Simulation summary

compound	system	theory	remark	ΔE$_{r}$ for forming the adsorbed products from the non-interacting reactants [eV]	ΔE$_{rxn}$ (separated reactants → separated products) [eV]
clean (0001) facet of Ru	reaction [C2H3O2]* + Ru(chd)(CO)3 → [C2H3O2]Ru(chd)(CO)2* + CO (Ru(chd)(CO)3 = tricarbonyl(1,3-cyclohexadiene)ruthenium) at a full inhibitor layer of acetic acid (bound by AcOH → C2H3O2* + ½ H2; 7.6 per nm²), less one molecule per cell,, 1.57 nm² cell	r2SCAN+rVV10	not checked against measurements	1.44	1.60